Q: What does r2SCAN+U shifted to the HSE06 gap give for monoclinic vanadium(IV) carbonate (P21/c)?
A: The refractive index at 589 nm (along b) is 1.89, the refractive index at 589 nm (at 3° from c) is 2.11 and the refractive index at 589 nm (nearly perpendicular to the bc plane) is 2.28.

Q: What does r2SCAN+rVV10 shifted to the HSE06 gap give for Bi2S3 (C2/m)?
A: The refractive index at 589 nm (at 22° from a) is 3.77, the refractive index at 589 nm (at 16° from c) is 4.17 and the refractive index at 589 nm (along b) is 4.18.

Q: What does r2SCAN+rVV10 shifted to the HSE06 gap give for trigonal K3SnGe2Br9 (P-3m1)?
A: The refractive index at 589 nm (across c) is 2.85 and the refractive index at 589 nm (along c) is 2.92.

Task: estimate the r2SCAN shifted to the HSE06 gap result for OsSbSe (P21/c).
Answer: refractive index at 589 nm (along a) 4.61, refractive index at 589 nm (perpendicular to the ab plane) 5.05 and refractive index at 589 nm (along b) 5.54

Task: estimate the r2SCAN shifted to the HSE06 gap result for rhombohedral Ag3BiS3 (R3c).
Answer: refractive index at 589 nm (across c) 3.29 and refractive index at 589 nm (along c) 3.18

Task: estimate the r2SCAN+rVV10 shifted to the HSE06 gap result for triclinic GeB2O5 (P1).
Answer: refractive index at 589 nm (at 52° from c) 1.51, refractive index at 589 nm (at 48° from b) 1.59 and refractive index at 589 nm (at 34° from a) 1.61

Task: estimate the r2SCAN shifted to the HSE06 gap result for orthorhombic KCa2ReN4 (Pmn21).
Answer: refractive index at 589 nm (along a) 2.28, refractive index at 589 nm (along b) 2.28 and refractive index at 589 nm (along c) 2.26

Task: estimate the r2SCAN+U shifted to the HSE06 gap result for SrFeF5 (C2/c).
Answer: refractive index at 589 nm (along c) 1.46, refractive index at 589 nm (along b) 1.46 and refractive index at 589 nm (perpendicular to the bc plane) 1.50

Task: estimate the r2SCAN shifted to the HSE06 gap result for tetragonal Fr2AmO4 (I4/mmm).
Answer: refractive index at 589 nm (across c) 2.89 and refractive index at 589 nm (along c) 2.27

Q: What does r2SCAN shifted to the HSE06 gap give for monoclinic AgBiGe2S6 (C2/c)?
A: The refractive index at 589 nm (at 47° from c) is 3.14, the refractive index at 589 nm (along b) is 3.32 and the refractive index at 589 nm (at 31° from a) is 3.34.

Q: What does r2SCAN shifted to the HSE06 gap give for rhombohedral Zr2Ru3Bi2 (R3m)?
A: The refractive index at 589 nm (across c) is 4.29 and the refractive index at 589 nm (along c) is 3.97.

Q: What does r2SCAN+U shifted to the HSE06 gap give for monoclinic MgCrP2O7 (P21/c)?
A: The refractive index at 589 nm (at 52° from c) is 1.62, the refractive index at 589 nm (at 32° from a) is 1.63 and the refractive index at 589 nm (along b) is 1.65.

Task: estimate the r2SCAN shifted to the HSE06 gap result for triclinic GaPSeS3 (P1).
Answer: refractive index at 589 nm (at 20° from c) 2.43, refractive index at 589 nm (at 37° from b) 2.50 and refractive index at 589 nm (at 37° from a) 2.53

Task: estimate the r2SCAN shifted to the HSE06 gap result for Cd2OS (Cmc21).
Answer: refractive index at 589 nm (along a) 2.46, refractive index at 589 nm (along b) 2.66 and refractive index at 589 nm (along c) 2.50

Q: What does r2SCAN+rVV10 shifted to the HSE06 gap give for SrCa2Sn3Te6 (C2/m)?
A: The refractive index at 589 nm (at 35° from c) is 3.89, the refractive index at 589 nm (at 49° from a) is 4.35 and the refractive index at 589 nm (along b) is 4.35.

Task: estimate the r2SCAN shifted to the HSE06 gap result for monoclinic Ca3MoO6 (P21/c).
Answer: refractive index at 589 nm (at 3° from c) 2.19, refractive index at 589 nm (along b) 2.23 and refractive index at 589 nm (nearly perpendicular to the bc plane) 2.23